crystal; space group; case; method; remark; surface energy per unit area [J/m^2]
Sn5GaMg4; P4/mmm; (110) surface plane, 4.7 Å thin film; PBEsol; -; 0.57
LaRhIn; P-62m; (10-10) surface, 13.1 Å film; HSE06; doubtful: it includes the strain energy of another functional's geometry; 1.03
Ag2NaCl3; I4/mmm; (100) surface plane, 5.8 Å thin film; r2SCAN; -; 0.41
CoRhScSi2; I-4m2; (100) surface plane, 5.8 Å thin film; PBEsol; -; 2.33
CuTiGeSi; P4/nmm; (100) surface plane, 3.6 Å thin film; r2SCAN+rVV10; -; 1.69
silver(II) sulphate; I-4; (100) surface plane, 5.9 Å thin film; MACE-MPA-0 (machine-learned potential); -; 0.01
Pd2Cr3; I4/mmm; (110) surface plane, 3.9 Å thin film; r2SCAN; -; 2.12
ZnAg2Ca3; P4/mmm; (110) surface plane, 5.1 Å thin film; PBEsol; -; 0.65
Sc3Pd2Zn3; P-62m; (10-10) surface, 17.9 Å film; r2SCAN+D3(BJ); -; 1.92
neptunium; P4/nmm; (100) surface plane, 9.1 Å thin film; r2SCAN; -; 1.90
Ni3Te2Se4; C2/m; (110) surface plane, 10.8 Å thin film; MACE-MPA-0 (machine-learned potential); -; 0.58
bismuth(III) fluoride; P-3c1; (0001) surface plane, 10.7 Å thin film; PBEsol+D3; doubtful: it includes the strain energy of another functional's geometry; 0.47
Ca2ZrO4; Pbam; (010) surface, 14.7 Å film; rigid-ion Morse (force field); -; 1.44
LaPtPdIn; P63mc; (10-10) surface, 12.0 Å film; r2SCAN+SOC; -; 1.40
Ba2MoO4; I4/mmm; (001) surface, 13.5 Å film; LDA; doubtful: it includes the strain energy of another functional's geometry; 0.60
MgSr2S3; P-3m1; (10-10) surface plane, 10.5 Å thin film; r2SCAN; -; 0.95